AuZn on β-Ga2O3(001)
functional: r2SCAN meta-GGA
interface energy E_int: 0.80 J/m²